Calculated properties

HSE06 hybrid DFT gives a neutral Te-on-Cu antisite (TeCu) (site 2 of 3) in Cu6NbWTe8 (space group P-4m2) (32-atom supercell) (remark: doubtful: a missing or small moment may come from starting with too little spin, or none) a density of states within about 0.4 eV of the Fermi level of 0.228 states/eV per atom.
r2SCAN meta-GGA predicts that barium antimonate (BaSb2O6) (space group P-31m) has a shear modulus (Hill average) of 43.77 GPa, a Young's modulus (Hill average) of 114.2 GPa, an elastic constant C11 of 217.6 GPa, an elastic constant C12 of 103.2 GPa, an elastic constant C13 of 51.99 GPa and an elastic constant C33 of 106.4 GPa.
DFT (PBEsol) predicts that Ga4NP2Sb (space group P3m1) (remark: without LO-TO splitting) has a highest zone-center phonon frequency of 588 cm⁻¹.
r2SCAN meta-GGA predicts that Co2AgAl (space group P-6m2) has a volume of 13.3 Å³ per atom.
r2SCAN meta-GGA predicts that substitutional Rh on the Zn site (RhZn) in zinc oxide (ZnO) (on 1 of 18 sublattice sites) has a lattice constant a of 3.254 Å, a lattice constant c of 5.251 Å, a mean distance from the doped site to its 4 nearest neighbours of 2.136 Å and a change in volume per atom of 1.321 %.
r2SCAN+rVV10 gives the (11-20) In4PAsSb2 surface (space group P3m1) (slab thickness = 8.8 Å) an ionization potential of 5.14 eV.
HSE06 hybrid DFT predicts that the (110) surface of Fr3IrF6 (space group Fm-3m) (13.6 Å film) (remark: doubtful: the cells may differ in a second way, such as a distortion that only some of them made, so their differences needn't come from the stated change) has a calculated smallest direct gap of 2.993 eV.
DFT (PBEsol) predicts that Ba4Ir2AlGa (space group Pm) has a volume of 35.3 Å³ per atom.
DFT (PBEsol) predicts that substitutional Mn on the Nb site (MnNb) in A15 Nb3Si (space group Pm-3n) (on 1 of 24 sublattice sites) has a substitution energy of 0.12 eV.
PET-OMat-S (machine-learned potential) gives the (110) surface of Ir2ZnAl (space group Fm-3m) (10.6 Å film) a surface energy of 1.92 J/m².
DFT (PBEsol) gives Ge2Se3 (space group R-3m) a density of states within about 0.4 eV of the Fermi level of 0.452 states/eV per atom.
DFT (PBEsol) gives a neutral Ca-on-Zn antisite (CaZn) in Ca2ZnO3 (space group Immm) (vs. pure elements, 30 atoms/cell) a formation energy of -3.39 eV.